When the step in which adsorbed NH$_{2}$ and adsorbed O react to give adsorbed NH and adsorbed OH on Al/Ru-terminated RuAl(110) is calculated with optB88-vdW//rev-vdW-DF2 (remark: the same calculation in rev-vdW-DF2 missed its lab check), the E$_{a}$ relative to separately adsorbed reactants is 1.03 eV.

When a cadmium substitutional on germanium (CdGe) in alpha-quartz germanium oxide in P3$_{1}$21 (with the pure elements as reservoirs) is calculated with r2SCAN with HSE06 band edges + a polaron self-interaction correction (remark: not converged with the cell's size; not checked against measurements), the energy of defect formation with the Fermi level at the gap centre is 5.89 eV and the defect charge state q (E$_{F}$ at midgap) is -1 e.

We ran ωB97M-V/SMD//B3LYP-D4 with no outer waters on the aqueous conversion of [Fe(C6H15NO3)(H2O)5]³⁺ (octahedral, sextet, ligand bound by 1 alcohol O, protonated at alcohol O ×2 and amine N) to [Fe(C6H16NO3)(OH)(H2O)4]³⁺ (octahedral, sextet, ligand bound by 1 alcohol OH, protonated at alcohol O ×2, amine N and coordinated alcohol O) (balanced by liquid water; ligand, in any protonation state: triethanolamine) (remark: not checked against measurements) and found that its ΔG° at 25 °C is 16.8 kJ/mol.

When interstitial Mn at the Frank partial of interstitial type in Si in Fd-3m (Burgers vector 1/3⟨111⟩, line along ⟨110⟩, fault plane (111), core structure: 5/7 ring, with every atom fourfold, one defect per 15.4 Å of line) is calculated with HSE06 on r2SCAN geometries (remark: the same calculation in r2SCAN missed its lab check), the dislocation binding energy of the defect with charge +1, positive if attractive is 0.76 eV and the dislocation binding energy of the defect with charge 0, positive if attractive is 1.01 eV.

We ran rev-vdW-DF2 on Al(CH3)2Cl adsorbed on Al/Ni-terminated NiAl(110) precovered with 3.0 Me-amd per nm² (1.64 nm² cell, Me-amd: N,N'-dimethylacetamidinate) (remark: this method missed its lab check on clean surfaces) and found that its ΔE$_{ads}$ (negative for stable adsorption) is -0.47 eV.

When the gas-phase abstraction Ru(CH2CHCHCH2)(PhEt) + NH2 → Ru(cyclo[C(CH2CH2)CHCHCHCHCH])(CH2CHCHCH2) + NH3 (PhEt: ethylbenzene) is calculated with PBE0-D3(BJ)//ωB97X-D3(BJ) (remark: the same calculation in ωB97M-V missed its lab check on transition metals' reaction enthalpies), the enthalpy change of the reaction at 298 K is -26.8 kJ/mol.

We ran PBEsol ΔSCF on r2SCAN+rVV10 geometries on an N atom (bonded to H and 2 C, and to Rh of the surface) of intact adsorbed HNEt2 on bare Rh(111) (coverage 1.01 per nm²) (remark: its lab check passed, but had no case like this) and found that its E$_{B}$(N 1s) (E$_{F}$ = 0, calibrated to one experimental line) is 399.65 eV.

When platinum dialuminide (PtAl$_{2}$) in Fm$\bar{3}$m (fluorite-type structure, in shear on (111) along [11-2], other stresses relaxed) is calculated with PBEsol, the τ$_{true}$(γ = 1.4%) is 0.55 GPa, the τ$_{true}$(γ = 3.5%) is 1.41 GPa, the τ$_{true}$(γ = 7%) is 3.01 GPa, the τ$_{true}$(γ = 10.5%) is 4.81 GPa and the τ$_{true}$(γ = 14%) is 6.23 GPa.

When Si-terminated Mo$_{3}$Si(110) with one Si atom in the surface plane replaced by Zr is calculated with rev-vdW-DF2, the Zr z-coordinate relative to the top atoms of the clean slab (positive towards vacuum) is 0.44 Å, the Δr(Zr) relative to the lattice site is 0.45 Å, the shortest d(Zr–Mo) is 2.78 Å, the Zr Bader charge is 0.83 e and the maximum host-atom displacement is 0.09 Å.

We ran DD-RSH-CAM on an erbium substitutional on aluminum (ErAl) in α-aluminum trifluoride and found that its nearest-neighbour Er–F distance, charge state +1 is 2.08 Å, its Er off-site displacement, q = +1 is 0.10 Å, its nearest-neighbour Er–F distance, charge state 0 is 2.09 Å and its Er off-site displacement, q = 0 is 0.00 Å.

When an ordered monolayer of the carboxylic acid C12H24O3 (R-COOH → RCOO* + H*, R = 11-hydroxyundecyl, H* on a surface anion) on bare wurtzite ZnO(10-10) (2.98 molecules per nm², 1 per cell) is calculated with rev-vdW-DF2 (remark: this kind of calculation missed its lab check; such changes were mostly too negative), the work function shift relative to the uncoated surface, from the vacuum potential step in the absence of band bending is -0.70 eV.

We ran rev-vdW-DF2//r2SCAN+rVV10 on the etch reaction SnF4(s) + 2 NH3(g) → SnF2(NH2)2(g) + 2 HF(g) of bulk solid SnF$_{4}$ in I4/mmm (remark: only r2SCAN+rVV10 has a lab check's verdict) and found that its ΔE$_{rxn}$ per atom removed (overall reaction) is 2.16 eV.

We ran PBEsol ΔSCF on r2SCAN+rVV10 geometries on a Ga atom (in BrGa; bonded to Br, and to 3 Cu of the surface) of reacted GaBr3 (split into BrGa (on Cu) and 2 × Br (on Cu)) on uncovered (111) face of copper (coverage 1.14 per nm²) (remark: its lab check passed, but had no case like this; its calibration, in a metal, may not carry over; other products may be lower) and found that its E$_{B}$(Ga 2p3/2) (E$_{F}$ = 0, calibrated to one experimental line) is 1116.84 eV.

We ran r2SCAN+rVV10 on Pt_4 on clean rutile TiO$_{2}$(110) (unreacted with the surface) (remark: this method missed its lab check; depends on the slab's thickness) and found that its ΔE(upright or heaped − flat-lying) is -0.01 eV.

We ran rev-vdW-DF2 on the reaction HfCp2(NH)Cl* → HfCp2Cl* + NH* on Hf/N-terminated HfN(100) (remark: a lower path, on which other bonds change too, may exist; the barrier may be too low, as DFT didn't follow the whole path; the barrier may be far too high, as the path may not begin at the reactant's lowest pose) and found that its r(Hf···N) of the scissile bond in the transition structure is 3.16 Å, its magnitude of the imaginary vibrational wavenumber at the saddle point, slab kept rigid is 49 cm⁻¹, its net charge on the adsorbate at the saddle point (Bader partitioning) is -1.47 e and its zero-point energy contribution to the forward activation barrier is 0.01 eV.

When a parallel-plate capacitor of wurtzite-type Al$_{0.67}$Sc$_{0.33}$N(0001) with both Pt(111) plates grounded (8 cation planes thick, ordered alloy with zigzag chains of the rarer cation, fcc Pt strained to fit the film, single domain, with In in place of all the outermost cations at its top interface, polarized toward the top interface, at the interface that the polarization points away from) is calculated with r2SCAN+rVV10 (remark: not checked against measurements), the areal density of N(film)–Pt(electrode) contacts is 10.9 per nm², the minimum distance between N in the film and Pt in the electrode is 2.08 Å, the ⟨d⟩ of N(film)–Pt(electrode) contacts is 2.11 Å, the areal density of Sc(film)–Pt(electrode) contacts is 14.5 per nm², the minimum distance between Sc in the film and Pt in the electrode is 2.68 Å and the ⟨d⟩ of Sc(film)–Pt(electrode) contacts is 3.33 Å.

When the band of the antisymmetric Hf-O stretch of OH bonded to two Hf (one mode per cell) at the reacting site after the step O-H* + HfI4 → O-HfI3* + HI on hydroxylated monoclinic HfO$_{2}$($\bar{1}$11) with terminal and bridging OH densities of 2.3 and 2.3 nm⁻² respectively (1.3 nm² cell) is calculated with r2SCAN+rVV10 (remark: such values missed their lab check in r2SCAN+rVV10; the product may have lower forms; less sure, as it couples to atoms that were held), the harmonic vibrational frequency is 467 cm⁻¹.

When Mg on Al's site next to Zn on Al's site in wurtzite AlN in P63mc (charge 0, spin 1, about Cs symmetry, nucleus: Al with 4 N at 1.88 to 1.93 Å, 4.94 Å from the atom with the most spin) is calculated with r2SCAN on HSE06 geometries, the quadrupole coupling constant C$_{Q}$(²⁷Al) is 5.54 MHz and the Voronoi atomic spin population ρ is 0.000 electrons.

When the reactant adduct in the vapor-phase ligand-exchange step HfH$_{2}$I$_{2}$ + BH$_{3}$ → HfH$_{3}$I + BH$_{2}$I (singlet) is calculated with ωB97X-D3(BJ), the Hf-I bond length (bond that breaks during the reaction) is 2.66 Å, the MBO(Hf–I) for the bond broken during the reaction is 1.23, the B-H bond length (bond that breaks during the reaction) is 1.26 Å, the MBO(B–H) for the bond broken during the reaction is 0.65, the d(Hf–H) for the bond formed by the reaction is 2.08 Å and the Mayer bond order of the new Hf–H bond made by the reaction is 0.31.

When an O atom (bonded to 1 H at 0.98 Å, 1 Si at 1.67 Å and 1 Zn at 2.13 Å; bonded to the added H; 0.1 Å into the amorphous InGaZnO4 from the interface) at an O vacancy with added H (charge +3; 0.6 Å into the amorphous InGaZnO4 from the interface) in a stack of a-SiO$_{2}$-coated a-InGaZnO$_{4}$ (model structure 2) is calculated with PBEsol ΔSCF on HSE06 geometries (remark: atoms' shifts narrowly missed their lab check; one small model of the interface; includes a wider rearrangement of the stack; atoms move off their sites; the passivant doesn't stay bonded at the defect), the O 1s CLS vs. mean BE inside defect-free a-InGaZnO$_{4}$ is 3.22 eV, the initial-state component of the O 1s binding-energy shift, referenced to the average peak position inside the pristine a-InGaZnO$_{4}$ is 1.83 eV and the O 1s CLS, screening part (ref. mean line inside defect-free a-InGaZnO$_{4}$) is 1.39 eV.

We ran G0W0@ωB97X-D3(BJ)//ωB97X-D3(BJ) on gaseous RuCpCl(CO)2 (name: dicarbonylchloro(cyclopentadienyl)ruthenium) (remark: not checked against measurements) and found that its binding energy of the occupied level numbered 19 from the HOMO, degenerate sets counted once is 28.0 eV and its binding energy of the occupied level numbered 20 from the HOMO, degenerate sets counted once is 34.9 eV.

When Zn substituting for Ir at the Σ3 (112)[1-10] symmetric tilt grain boundary in CsCl-type IrAl (one solute atom per 0.88 nm²) is calculated with PBEsol (remark: not checked against measurements), the lowest segregation energy, referenced to a substitutional site in bulk IrAl (negative values favour segregation) is -0.81 eV.

When the W(NH$_{2}$)Cl$_{4}$···NH$_{3}$ precursor complex on the gas-phase protolysis pathway to W(NH$_{2}$)$_{2}$Cl$_{3}$ + HCl (doublet) is calculated with r2SCAN-D4//ωB97X-D3(BJ) (remark: not checked against measurements; strong spin-orbit coupling is left out), the relative enthalpy at 298 K (vs. separated reactants) is -99.9 kJ/mol.

When an aluminum substitutional on silicon (AlSi) in zircon (ZrSiO$_{4}$) (charge +1, spin 1, about C2 symmetry, nucleus: Si with 4 O at 1.62 to 1.63 Å, 3.28 Å from the atom with the most spin, mean of 2 alike) is calculated with HSE06 (remark: a lower, rearranged state exists; the isotropic part lacks core polarization), the ²⁹Si HFC A$_{xx}$ (principal value of smallest magnitude) is 1.32 MHz, the median-magnitude eigenvalue of A(²⁹Si) is 1.86 MHz and the ²⁹Si HF tensor principal value A$_{ii}$ (largest in magnitude) is 2.05 MHz.

When an H atom (of a hydroxyl; nearest O at 0.967 and 2.27 Å; its O has In at 2.23 Å (which has 7 O), In at 2.24 Å (6 O), In at 2.52 Å (5 O)) at interstitial H (charge -1; as a hydroxyl; nearest metals In at 2.5 Å, In at 2.7 Å, In at 2.9 Å, In at 2.9 Å and In at 3.1 Å) in amorphous In$_{2}$O$_{3}$ is calculated with LAK on r2SCAN geometries (remark: such values missed their lab check, which had only other elements; a learned potential made the glass; the structure isn't a minimum in HSE06; it may ionize in a larger cell; metals trap two of the electrons, and in HSE06 such forms are almost never as stable as charge +1), the quadrupolar coupling C_Q(²H) is 0.304 MHz and the electric field gradient asymmetry parameter is 0.02.

When an O atom (neighbours Ga at 1.79 Å (which has 4 O), Ga at 1.89 Å (3 O), Ga at 2.00 Å (5 O); 2.77 Å from the defect) at an O vacancy with one H 3.0 Å away (charge +1; as H on metal; the missing O was bonded to 2 In and 2 Ga; the metals nearest to the vacant site are In at 2.2 Å, Ga at 2.4 Å, Ga at 2.4 Å, In at 2.8 Å and Ga at 3.4 Å) in amorphous InGaO_x (In/Ga = 1/1) is calculated with r2SCAN (remark: such values missed their lab check; a learned potential made the glass), the ¹⁷O C_Q is 6.05 MHz and the electric field gradient asymmetry parameter is 0.63.

We ran rev-vdW-DF2 on the reaction MoBr$_{4}$(g) + 10/3 SiH$_{3}$N(CH$_{3}$)$_{2}$(g) → MoSi$_{2}$(s) + 4/3 SiHBr$_{3}$(g) + 10/3 CH$_{3}$NCH$_{2}$(g) + 6 H$_{2}$(g) (remark: this method missed its lab check, putting depositions too far uphill) and found that its ΔE$_{rxn}$ (electronic) is 0.90 eV, its reaction free energy ΔG(T = 200 °C, p$_{i}$ = 1 bar for each gas) is -3.32 eV, its reaction free energy ΔG(T = 300 °C, p$_{i}$ = 1 bar for each gas) is -4.05 eV and its reaction free energy ΔG(T = 400 °C, p$_{i}$ = 1 bar for each gas) is -4.78 eV.

We ran RPBE ΔSCF on r2SCAN+rVV10 geometries on a Mo atom (bonded to 5 Cl, and to Al of the surface) of intact adsorbed MoCl5 on uncovered (111) face of aluminum (coverage 0.91 per nm²) (remark: not checked against measurements; may be in another magnetic state; less sure for a transition metal in a compound) and found that its Mo 3d5/2 core-level shift vs. Mo bonded to 6 C in gaseous molybdenum hexacarbonyl (adsorbate-free surface work function added) is -3.10 eV.

We ran LC-ωPBE-D3(BJ)/SMD//B3LYP-D4 on the aqueous cleavage of the Si-Si bond of SiF3-SiF3 (a cluster model of silicon) by HF2⁻ (3 further explicit waters, etchant at 1 mol/L, associative path) (remark: this method missed its lab check) and found that its Gibbs free energy of association of the separated reactants into the reactant complex at 25 °C is -14.3 kJ/mol, its Gibbs free energy of the first intermediate (adduct) relative to the separated reactants at 25 °C is -50.1 kJ/mol, its G$_{rel}$ of TS2 (Si–F forming, 2 × H transfer, 25 °C, zero at isolated reactants) is -49.7 kJ/mol, its Gibbs free energy of the second intermediate (adduct) relative to the separated reactants at 25 °C is -70.1 kJ/mol, its relative free energy of TS3 with respect to the isolated reactants (Si-Si bond scission, at 25 °C) is -12.6 kJ/mol and its relative Gibbs energy of IM3 at 25 °C (bond broken, new group bound to the center, separated reactants = 0) is -31.0 kJ/mol.

When Be on Ga's site next to O on As's site in zinc-blende GaAs in F-43m (charge -1, spin 1/2, about Cs symmetry, nucleus: Ga with 4 As at 2.45 to 2.46 Å, 4.05 Å from the atom with the most spin, mean of 2 alike) is calculated with PBEsol on HSE06 geometries (remark: this charge is never the stable one; the isotropic part lacks core polarization), the ⁶⁹Ga isotropic hyperfine coupling is 133 MHz and the axial hyperfine coupling constant b of ⁶⁹Ga (with A∥ = a + 2b) is 4.55 MHz.

We ran ωB97M-V//ωB97X-D3(BJ) on gaseous CoH(SiHCl2)Cl2 (remark: a species has a lower, rearranged form) and found that its ground-state spin multiplicity is 4.

When a kink in the [1$\bar{1}$0]-oriented step on the (110) surface of iridium (Ir) in Fm$\bar{3}$m (unreconstructed, from the vicinal (10 11 -2) surface with kinks 10.8 Å apart and terraces 10.1 Å wide) is calculated with PBEsol (remark: the same calculation in r2SCAN+rVV10 missed its lab check; not converged with the slab's thickness or the k-mesh), the estimated mean separation of thermally excited kinks (25 °C, independent-kink approximation) is 220000 nm, the estimated mean separation of thermally excited kinks (200 °C, independent-kink approximation) is 1100 nm and the estimated mean separation of thermally excited kinks (400 °C, independent-kink approximation) is 76 nm.